Computed values

1. Hg3BeSe2Te2 (Pmm2, #25), antimony on the selenium site (SbSe) (next to 4 Hg), 1-in-8 replacement: r²SCAN lattice parameter a 4.260 Å, unit cell dimension b 4.290 Å, c 12.79 Å, ⟨dNN⟩ (dopant site, 4-fold coordination) 2.700 Å, relative variation of the volume per atom 0.701 %
2. Mo2TiWS8 (Imm2, #44), neutral tungsten on the molybdenum site (WMo), 24-atom cell, μi = μi(pure element): SOGGA11 (remark: doubtful: it includes the strain energy of another functional's geometry) energy of formation 0.15 eV
3. CsInBr2 (C2/c), (001) surface, 6.7 Å film: mTASK E_vac − E_VBM 4.55 eV
4. Hf3ZrC2Sn2 (P3m1, #156): PBEsol lowest zone-centre optic mode frequency (negative when imaginary) 56.26 1/cm
5. NbTi2CN2 (I4/mmm, #139), neutral carbon self-interstitial (C_{i}), 30-atom cell, μi = μi(pure element): OFR2 (remark: doubtful: it includes the strain energy of another functional's geometry) energy of formation 4.69 eV
6. InCuPdTi (F-43m, #216), (110) face, film thickness 4.4 Å: r²SCAN vacuum work function 4.27 eV
7. FeIr6Pt (P4/mmm): HSE06 density of states within about 0.4 eV of the Fermi energy 0.714 states/eV per atom, DOS spin polarization near EF 7.13 %, largest atomic spin magnetic moment 3.598 Bohr magnetons
8. Pb4Mg4Te3SSe4 (P1, #1): LAK (remark: doubtful: it includes the strain energy of another functional's geometry) E_form -0.80 eV atom⁻¹
9. Sn3Pb5S4Se4 (Pmm2, #25): MACE-MPA-0 (machine-learned potential) E_form -0.50 eV atom⁻¹
10. CuPdHf4 (P4/mmm, #123), neutral palladium on the copper site (PdCu), 54-atom simulation cell: r²SCAN+SOC density of states within about 0.4 eV of the Fermi energy 0.636 states/eV per atom
11. Ga3Co3Ge (R-3m, #166), neutral germanium monovacancy (VGe), 28-atom simulation cell: PBEsol+DMFT maximum long-time d-shell magnetic moment in the paramagnetic phase 0.262 Bohr magnetons, instantaneous d-shell moment (maximum over sites) 1.375 Bohr magnetons
12. ZnSrO2 (Pna21, #33): optPBE-vdW (remark: doubtful: it includes the strain energy of another functional's geometry) E_form -2.23 eV atom⁻¹
13. majindeite (Mo3Mg2O8), zirconium on the magnesium site (ZrMg) (4-fold site), 1-in-4 replacement: HSE06 (remark: doubtful: this method may have relaxed the cell to another structure than the given one) calculated maximum gap around the Fermi energy 0.836 eV, calculated occupied-unoccupied gap 0.218 eV
14. AlAu2 (Pnma, #62), (001) face, film thickness 13.3 Å: LDA (remark: doubtful: it includes the strain energy of another functional's geometry) surface energy per unit area 1.64 J/m²
15. Al2Ga3P4Sb (Imm2, #44), neutral gallium on the aluminum site (GaAl) (next to 2 P and 2 Sb), 50-atom cell, μi = μi(pure element): PBEsol energy of formation 0.15 eV
16. Mo2Y5S12 (C2/m, #12): LDA (remark: doubtful: a missing or small moment may come from starting with too little spin, or none) density of states within about 0.4 eV of the Fermi energy 0.329 states/eV per atom
17. NbTa2AsP2 (Amm2, #38), (110) face, film thickness 9.5 Å: r²SCAN density of states within about 0.2 eV of the Fermi energy 0.407 states/eV per atom
18. Ag3ScCa2 (P4/mmm, #123): rSCAN density of states within about 0.4 eV of the Fermi energy 0.699 states/eV per atom
19. Mg5Pd6Sn (P2/m), Li substituting for Pd (next to 7 Mg, 6 Pd and 1 Sn), 1 in 12: PBEsol energy of substitution 0.83 eV
20. Zr4C3P (R-3m, #166), (11-20) face, film thickness 5.1 Å: PBEsol surface energy per unit area 2.97 J/m²
21. SrH2S2 (P-3m1, #164), two-dimensional structure, 1-layer slab: r²SCAN+D4 (remark: doubtful) electron effective mass m* 0.78 mₑ
22. MoFe2Al (Fm-3m), (110) surface, 6.1 Å film: PBEsol+DMFT (remark: not the ground state) calculated energy gap 0.00 eV
23. Zn3Pd (I4/mmm, #139), (100) face, film thickness 7.5 Å: HSE06 density of states within about 0.2 eV of the Fermi energy 0.314 states/eV per atom
24. PbCu2Te3 (Cm, #8): PBEsol density of states within about 0.4 eV of the Fermi energy 0.529 states/eV per atom
25. TaRh2Al (I4/mmm), (100) surface, 4.0 Å film: r²SCAN density of states within about 0.2 eV of the Fermi energy 1.147 states/eV per atom
26. TaMo8 (I4/mmm), (110) surface, 13.3 Å film: HISS vacuum work function 4.58 eV
27. ScCu8Sn3 (P3m1), neutral Cu-on-Sn antisite (next to 12 Cu, 1 Sc and 3 Sn), 36-atom cell: PBEsol density of states within about 0.4 eV of the Fermi energy 0.338 states/eV per atom
28. Mn4Cr3 (I4/mmm, #139), (101) face, film thickness 8.2 Å: rev-vdW-DF2 density of states within about 0.2 eV of the Fermi energy 1.379 states/eV per atom
29. RbNa2SbO4 (I-42m), (100) surface, 5.9 Å film: r²SCAN+D3(BJ)-ATM CBM depth below vacuum 2.98 eV
30. Fe2CeP2 (I4/mmm, #139), lithium on the cerium site (LiCe), 1-in-5 replacement: HSE06 density of states within about 0.4 eV of the Fermi energy 0.396 states/eV per atom
31. LaN2 (I4/mmm, #139), neutral lanthanum monovacancy (VLa), La-rich environment, 24 atoms per supercell: HSE06 (remark: doubtful: it includes the strain energy of another functional's geometry) energy of formation 4.65 eV
32. GaBr2, (001) film, about 10 Å thick: HSE06 calculated smallest valence-to-conduction band gap at the same k-point 4.034 eV